DFT results

[r2SCAN on r2SCAN+rVV10 geometries] hydroxylated monoclinic HfO2(001), with 7.6 bridging OH per nm², surface Hf atom (bonded to 6 O, and to O of the adsorbate; 1.1 Å below the adsorbate-free surface's top heavy atom) beside intact adsorbed EtOH, coverage 0.95 per nm²: Bader charge on Hf in the ground state = 2.64 e, Bader charge of Hf with the core hole (hole charge included) = 2.80 e